gas-phase dissociative electron attachment e⁻ + Zr(NMe2) → Zr⁻ + NMe2
functional: CCSD(T)//ωB97X-D3(BJ)
remark: not checked against measurements; a ground state's spin is unsure; an atom's spin-orbit lowering may be too small
thermodynamic threshold energy at 0 K: 3.32 eV

orthorhombic nickel monosilicide (NiSi) (space group Pnma, no. 62), free-standing 0.83 nm thick (010) film, 5-layer slab at 300 K, current in the [100] direction
functional: PBEsol on rescaled r²SCAN geometries
remark: not checked against measurements
conductance per unit width in the ballistic limit: 5.63 G₀/nm
conductance per unit cross-section in the ballistic limit: 0.524 ×10¹⁵ S/m²
Sharvin conductance per unit area relative to the bulk value: 0.801
fraction of bulk conductivity at the same constant scattering time: 0.511

cubic gold (Au) (space group Fm-3m, no. 225), jump of one solute Mn atom into a neighboring Au vacancy, jump vector (0, 0.5, 0.5) in fractional coordinates, jump length 2.92 Å
functional: RPBE + a wind-force scattering model
remark: the same calculation in r2SCAN missed its lab check; the calculated sign isn't robust
wind effective valence times resistivity, K, with the current parallel to the atomic jump (negative sign for a wind force along the electron flow): -28 uOhm cm

SiMe3F adsorbed on bare α-Al2O3(0001), associative (non-dissociative) adsorption at 0.73 nm⁻²
functional: RPBE-D3//r²SCAN+rVV10
remark: not checked against measurements; at best metastable, as a reacted form is lower in r2SCAN+rVV10
binding energy to the surface (negative if bound): -1.23 eV

wurtzite-type CoO(0001) surface with a bridging OH coverage of 5.7 nm⁻² (model of the native oxide of Co), reaction [C6H5N]H* + Hf(NMe2)4 → [C6H5N]Hf(NMe2)3* + HNMe2 (Hf(NMe2)4 = tetrakis(dimethylamido)hafnium) at a full inhibitor layer of aniline (bound by aniline + OH* → C6H6N* + H2O; 3.6 per nm²), cell footprint 1.40 nm², gas pressure set to 10 Pa
functional: transition-state theory on optB88-vdW//r²SCAN+rVV10
remark: not checked against measurements; this method nearly closes the oxide's gap; with estimated vibrations
log10 of net reaction events per site per second at 150 °C, disregarding competing reactions: -25.1
log10 of net reaction events per site per second at 250 °C, disregarding competing reactions: -21.7
log10 of net reaction events per site per second at 350 °C, disregarding competing reactions: -19.4

a-In-Zn-O (cation ratio In:Zn = 1:2), O atom (bonded to 3 In and 2 Zn at 2.06 to 2.54 Å), defect-free, melt-quenched sample 2
functional: LAK on r²SCAN geometries
remark: such values missed their lab check; a learned potential made the glass
¹⁷O C_Q: -1.40 MHz

BuSH adsorbed on 4H-SiC(0001), with one OH on each top Si atom, associative (non-dissociative) adsorption at 1.02 nm⁻²
functional: r²SCAN+rVV10
remark: an idealized termination
q_ads (Bader, net): 0.02 e
VL shift upon adsorption: 0.11 eV

one Zn atom on defect-free freestanding single-layer 1H-MoS2
functional: HSE06+rVV10 on r²SCAN+rVV10 geometries
remark: not checked against measurements
activation energy for penetration of the sheet from the site where it lands: 5.00 eV

cubic zinc(II) sulfide, defect pair of interstitial H and interstitial H (H_i–H_i), ground-state structure at each charge state q
functional: DD-r²SCAN
remark: the pair may not be bound; not checked against measurements
lowest principal elastic dipole moment at charge +2 and E_F = E_v (positive sign: defect expands the lattice): 12.9 eV
middle eigenvalue of the elastic dipole tensor, charge state +2, E_F at the valence band maximum (positive for lattice expansion): 13.2 eV
maximum eigenvalue of the elastic dipole tensor P_ij for q = +2 and E_F = E_VBM (positive = expansive): 16.3 eV

gas-phase ligand exchange between Ga(CH3)3 and AlI3 to form Ga(CH3)2I and Al(CH3)I2
functional: PW6B95-D3(BJ)//ωB97X-D3(BJ)
remark: not checked against measurements
molar reaction enthalpy Δ_rH at T = 298 K: -28.1 kJ mol⁻¹

atomic Co adsorbed on Co/Si-terminated CoSi(100) precovered with 12.8 Si per nm², slab cell with a surface area of 1.56 nm²
functional: RPBE//rev-vdW-DF2
remark: the same calculation in rev-vdW-DF2 missed its lab check on clean surfaces; the surface itself rearranges; the layer rearranges into a higher form than its reference, and a lower one may exist; the clean surface's cell may differ in width
E_ads − E_ads(clean surface), positive if weaker: -1.28 eV

bare W(110), tetrakis(dimethylamido)hafnium adsorbed on a full inhibitor layer of butanal (bound by butanal → C4H7O* + ½ H2; 4.0 per nm²), less one molecule per cell,, 1.48 nm² cell
functional: r²SCAN+rVV10
remark: not checked against measurements
adsorption energy for molecular (undissociated) adsorption, negative if favorable: -1.18 eV